First-principles data

GGA-PBEsol gives a neutral F interstitial in ferroelectric LiNbO3 (space group R3c) (40-atom cell, from the pure elements) a formation enthalpy of 0.20 eV.
LDA predicts that neutral antisite Se on the Sn sublattice in Ge1 Se4 Sn1 (space group Pc, no. 7) (36-atom supercell, referenced to the pure elements) (remark: doubtful: it includes the strain energy of another functional's geometry) has a formation enthalpy of 2.22 eV.
r2SCAN+rVV10 predicts that a neutral Br vacancy in FrMnBr3 (space group P63/mmc) (30-atom cell, from the pure elements) (remark: not the ground state) has a formation enthalpy of 3.86 eV.
MACE-MPA-0+D3(BJ) (machine-learned potential) predicts that a neutral native O interstitial in Ag1 O8 Pd6 Y1 (space group Pm-3, no. 200) (32-atom supercell, referenced to the pure elements) has a formation enthalpy of 1.85 eV.
GGA-PBEsol gives neutral antisite Sn on the Ag sublattice (site 4 of 6) in Ag15 In1 Sn4 (space group P4/mmm, no. 123) (40-atom supercell, referenced to the pure elements) (remark: doubtful) a formation enthalpy of 0.59 eV.
LDA gives a neutral vacant Ga site in Al1 Ga1 In1 Sb3 (space group Cm, no. 8) (36-atom supercell, referenced to the pure elements) (remark: doubtful: it includes the strain energy of another functional's geometry) a formation enthalpy of 2.43 eV.
HSE06 predicts that neutral antisite Sn on the Nb sublattice in full-Heusler NbNi2Sn (32-atom supercell, referenced to the pure elements) (remark: doubtful: it includes the strain energy of another functional's geometry) has a formation enthalpy of 1.25 eV.
GGA-PBEsol predicts that a neutral native Zn interstitial in Mg2 S3 Se3 Zn4 (space group Pm, no. 6) (24-atom supercell, referenced to the pure elements) has a formation enthalpy of 2.69 eV.
PET-OMat-S (machine-learned potential) predicts that a neutral vacant Mo site (site 2 of 3) in Mo7 W1 (space group R-3m, no. 166) (32-atom supercell, Mo-rich conditions) has a formation enthalpy of 3.02 eV.
GGA-PBEsol gives neutral antisite Al on the Ti sublattice in Al1 Ni1 Ru1 Ti1 (space group F-43m, no. 216) (32-atom supercell, referenced to the pure elements) a formation enthalpy of -0.01 eV.
HSE06 predicts that a neutral vacant C site (site 1 of 7) in C7 Hf4 Zr3 (space group R3m, no. 160) (42-atom supercell, referenced to the pure elements) (remark: doubtful: it includes the strain energy of another functional's geometry) has a formation enthalpy of 0.88 eV.
N12 predicts that a neutral vacant Ti site in Sn2 Ti1 (space group Fddd, no. 70) (36-atom supercell, Ti-rich conditions) (remark: doubtful: it includes the strain energy of another functional's geometry) has a formation enthalpy of 2.18 eV.
GGA-PBEsol gives a neutral vacant Sr site in H6 Os1 Sr2 (space group Fm-3m, no. 225) (72-atom supercell, referenced to the pure elements) a formation enthalpy of 6.02 eV.
MACE-MPA-0 (machine-learned potential) predicts that neutral antisite Nb on the Fe sublattice in Co4 Fe1 Nb1 (space group F-43m, no. 216) (24-atom supercell, referenced to the pure elements) has a formation enthalpy of -0.35 eV.
SevenNet-l3i5 (machine-learned potential) gives a neutral O vacancy in Ba2ScIrO6 (space group Fm-3m) (30-atom cell, from the pure elements) a formation enthalpy of 3.20 eV.
HSE06 predicts that a neutral Ta-on-Nb antisite in TiTa4NbC6 (space group P3m1) (48-atom cell, from the pure elements) (remark: doubtful: it includes the strain energy of another functional's geometry) has a formation enthalpy of -0.16 eV.
HSE06+D3(BJ) gives a neutral Se vacancy (site 2 of 4) in Hf4SSe4Te3 (space group P1) (24-atom cell, from the pure elements) (remark: doubtful: it includes the strain energy of another functional's geometry) a formation enthalpy of 4.56 eV.
MACE-MPA-0 (machine-learned potential) gives a neutral Sn-on-La antisite (6-fold site) in La5Ga2Sn (space group I4/mcm) (32-atom cell, from the pure elements) a formation enthalpy of -0.29 eV.
GGA-PBEsol gives a neutral P vacancy in In4PAsSb2 (space group P-4m2) (32-atom cell, from the pure elements) a formation enthalpy of 2.11 eV.
MACE-MPA-0 (machine-learned potential) gives a neutral native Ge interstitial in Ge2 Si3 (space group I-4m2, no. 119) (50-atom supercell, Si-rich conditions) a formation enthalpy of 2.85 eV.
r2SCAN+D3(BJ) predicts that a neutral vacant O site (site 3 of 4) in Cd1 Mg1 O8 Zn6 (space group P3m1, no. 156) (32-atom supercell, referenced to the pure elements) has a formation enthalpy of 4.83 eV.
PET-OMat-S (machine-learned potential) predicts that neutral N at an interstitial site in Mg1 Rh1 Si2 (space group Cmcm, no. 63) (32-atom supercell, referenced to the pure elements) has a formation enthalpy of -0.27 eV.
PET-OMAD-S (machine-learned potential) gives neutral antisite Zn on the Ca sublattice in Ca1 Si1 Zn1 (space group P6_3/mmc, no. 194) (24-atom supercell, referenced to the pure elements) a formation enthalpy of 2.72 eV.
HSE06 predicts that neutral antisite Rh on the Zr sublattice in Mg1 Ni1 Rh1 Zr1 (space group F-43m, no. 216) (32-atom supercell, referenced to the pure elements) (remark: doubtful: it includes the strain energy of another functional's geometry) has a formation enthalpy of 1.52 eV.